DFT results

At the rigid-ion Morse (force field) level, the magnesium zinc oxide Mg$_{2}$Zn$_{5}$O$_{7}$ (Imm2, #44) (Imm2 ordering, 48% unlike pairs) shows a configurational energy relative to the ordered Imm2 structure containing 29% unlike pairs of -0.348 meV per atom.
According to GFN1-xTB (tight binding), the gallium aluminum nitride Ga$_{5}$Al$_{2}$N$_{7}$ (Imm2, #44) (Imm2 ordering, 48% unlike pairs) has a configurational energy relative to the ordered Imm2 structure containing 29% unlike pairs of -11.94 meV per atom.